First-principles data

compound & symmetry & system & method & remark & result \\
\hline
atomic H on CO-precovered Mo(110) (10.7 CO/nm²) & - & supercell area of 1.12 nm² & rev-vdW-DF2 & this method missed its lab check on clean surfaces & formation energy (against H2(g)) -0.52 eV; change in adsorption energy from the clean surface (positive if weaker) 0.18 eV \\
amorphous Ga-Zn oxide (Ga:Zn = 1:1) & - & Zn atom (bonded to 4 O; 2.35 Å from the defect) at interstitial H (charge -1; as a hydroxyl; nearest metals Zn at 2.4 Å, Ga at 2.4 Å, Zn at 2.4 Å, Zn at 2.6 Å and Ga at 3.2 Å) & HSE06 on r²SCAN geometries & such values missed their lab check; a learned potential made the glass; metals trap two of the electrons; includes a lasting rearrangement of the glass; the sign means little, as η is near 1 & quadrupole coupling C_Q of ⁶⁷Zn -9.8 MHz \\
fluorine-terminated silicon (110) with one Si-F bond per top-layer atom & - & etch step (*Si)SiF3 + H2O(g) → *SiH + SiF3(OH)(g) (H2O breaking the last Si-Si back bond; once the site has reacted with 2 F2), cell area 1.25 nm² & r²SCAN+rVV10 & may include the relief of strain in an etched pit & change in the cell's outward dipole (after the step, with any gaseous product gone, from the surface before the step) 0.05 e Å \\
La-doped HfO2/SiO2 on Si(001) & - & Si atom (bonded to 1 H at 1.49 Å and 3 O at 1.62 to 1.64 Å; bonded to the added H; 1.5 Å into the amorphous HfO2 from the SiO2/HfO2 interface nearest the channel's upper face) at an O vacancy with added H (charge +1; at the SiO2/HfO2 interface nearest the channel's upper face) in a stack & HSE06 ΔSCF & atoms' shifts narrowly missed their lab check; one small model of the interface; includes a wider rearrangement of the stack; atoms move off their sites; the frozen core made Si's shifts 12% too large in test molecules & core-level Si 2p binding-energy shift (relative to the same atom without the defect) -0.06 eV \\
BN & F-43m & recoiling B atom, bonded to 4 N, 184-atom cell at 0 K, kicked along [-1 1 0.2], 43° from pointing at a bonded neighbour, on a line that passes 0.3 Å from the B atom 2.5 Å ahead & r²SCAN molecular dynamics & not checked against measurements & threshold displacement energy (for any lasting damage) 112 eV; threshold displacement energy (for a Frenkel pair, not necessarily of the struck atom) 112 eV \\
zinc-blende GaAs & F-43m & O on As's site next to Sn on Ga's site, charge +1, spin 1/2, about C3v symmetry, nucleus: As with 4 Ga at 2.44 to 2.46 Å, 4.81 Å from the atom with the most spin, mean of 3 alike & DD-PBE0 on HSE06 geometries & this charge is never the stable one; rough, as it's sensitive to the k-mesh & quadrupole coupling eQVzz/h of ⁷⁵As -6.65 MHz \\
amorphous In-Ga oxide (In:Ga = 3:1) & - & O atom (bonded to 4 In; 2.86 Å from the defect) at an O vacancy (charge +2; the missing O was bonded to 4 In; nearest metals In at 2.2 Å, In at 2.4 Å, In at 2.7 Å, In at 2.7 Å and In at 3.3 Å) & LAK on r²SCAN geometries & such values missed their lab check; a learned potential made the glass; includes a lasting rearrangement of the glass & quadrupole coupling C_Q of ¹⁷O 1.62 MHz \\
zincblende gallium monophosphide & - & P-on-Ga antisite (PGa), charge +1, spin 1/2, about C3v symmetry, nucleus: Ga with 4 P at 2.34 to 2.39 Å, 6.14 Å from the atom with the most spin, mean of 3 alike & hybrid DFT (HSE06) & the isotropic part lacks core polarization & principal ⁶⁹Ga hyperfine value (smallest in size) 43.4 MHz; principal ⁶⁹Ga hyperfine value (middle in size) 44.7 MHz; principal ⁶⁹Ga hyperfine value (largest in size) 51.7 MHz \\
transition-state structure for vapor-phase formation of SiCl(CH$_{3}$)$_{3}$ and Si(OCH$_{3}$)(OSiH$_{3}$)$_{3}$ from Si(CH$_{3}$)$_{3}$(OCH$_{3}$) and SiCl(OSiH$_{3}$)$_{3}$ & - & singlet path; second reactant: a molecular model of a chloride; surface modeled: silica & ωB97X-D3(BJ) & - & Si-O distance (breaking bond) 2.00 Å; Si-O Mayer bond order (breaking bond) 0.46; Si-Cl distance (breaking bond) 3.10 Å; Si-Cl Mayer bond order (breaking bond) 0.11; Si-Cl distance (forming bond) 2.37 Å; Si-Cl Mayer bond order (forming bond) 0.72 \\
amorphous In-Zn mixed oxide with a molar In-to-Zn ratio of 1:1 & - & O atom (bonded to 1 In and 3 Zn; 2.99 Å from the defect) at an O vacancy holding one H (charge +1; as H on metal; the missing O was bonded to 1 In and 2 Zn; nearest metals Zn at 1.7 Å, Zn at 1.9 Å, In at 2.2 Å, Zn at 3.3 Å and Zn at 3.5 Å) & DFT (r2SCAN) & such values missed their lab check; a learned potential made the glass & quadrupole coupling C_Q of ¹⁷O -2.19 MHz; field-gradient asymmetry η 0.50 \\
monoclinic hafnium(IV) oxide & P2$_{1}$/c & Ca-for-Hf substitution (CaHf), charge -1, spin 1/2, about C1 symmetry, nucleus: Hf with 7 O at 2.05 to 2.24 Å, 3.84 Å from the atom with the most spin & DD-PBE0 on HSE06 geometries & this charge is never the stable one & net spin on the atom (in its Voronoi cell) -0.001 electrons \\
hydroxylated anatase TiO$_{2}$(001) surface (4.7 terminal OH/nm²) & - & surface O atom (bonded to H and Ti, and to Hf of the adsorbate; 0.3 Å above the adsorbate-free surface's top heavy atom) beside intact adsorbed HfF4, adsorbate coverage of 0.78 per nm² & HSE06 ΔSCF on r²SCAN+rVV10 geometries & its lab check passed, but had no case like this; the real surface's full reconstruction is left out & core-level O 1s binding energy (from the vacuum level of the adsorbate-free surface, calibrated to one measured line) 537.43 eV; core-level O 1s binding-energy shift (relative to the substrate's own line) 1.67 eV \\
amorphous Ga-Zn mixed oxide with a molar Ga-to-Zn ratio of 2:1 & - & O atom (bonded to 2 Ga and 1 Zn; 3.32 Å from the defect) at interstitial H (charge -1; as H on metal; nearest metals Ga at 1.6 Å, Zn at 1.8 Å, Ga at 3.0 Å, Ga at 3.1 Å and Ga at 3.2 Å) & DFT (r2SCAN) & not checked against measurements; a learned potential made the glass; usually not the lowest form at this charge; includes a lasting rearrangement of the glass; without the cell's charged background, about 0.2 eV higher per unit of positive charge; with the core hole its sign may differ & initial-state O 1s binding-energy shift (relative to its element's mean in the defect-free film) -0.59 eV; initial-state O 1s binding-energy shift (relative to the same atom without the defect) -0.07 eV \\
third transition state in the aqueous cleavage of the Si-O bond of Si(CH2OH)(OH)2-OSiH3 (a cluster model of a low-k film or a silane's monolayer) by HF with H3O⁺ & - & 3 further explicit waters, etchant at 1 mol/L, its parts already together, associative path; at this point: Si-O breaks & ωB97M-V/SMD//B3LYP-D4 & - & Si-O Wiberg bond order (bond to the leaving group) 0.15; intrinsic atomic orbital charge on the central Si 1.85 e; intrinsic atomic orbital charge on the leaving O -0.89 e \\
iron monoaluminide & Pm$\bar{3}$m & - & DFT (r2SCAN) & - & Bader charge of Al (on the site beside 8 Fe and 6 Al) 1.94 e; Bader charge of Fe (on the site beside 8 Al and 6 Fe) -1.94 e \\
the reaction NH2* + O* → NH* + OH* on Rh(100) & - & - & r²SCAN+rVV10//rev-vdW-DF2 & not checked against measurements & reaction energy (each species adsorbed separately) -0.23 eV \\